1. the reaction CH2C(O)CHC(C)O* → CH2C(O)CHCO* + C* on Rh(100): r²SCAN+rVV10//rev-vdW-DF2 (remark: the same calculation in rev-vdW-DF2 missed its lab check) activation energy (Ea) relative to the adsorbed reactant state 0.89 eV
2. clean (001) surface of tetragonal, β-Mo2N-structured W2N, ordered monolayer of the carboxylic acid C9H18O2 (R-COOH → RCOO* + ½ H2, R = octyl), 3.64 molecules per nm², 2 per cell: r²SCAN+rVV10 on rev-vdW-DF2 geometries (remark: this kind of calculation missed its lab check; such changes were mostly too negative) ΔΦ -1.37 eV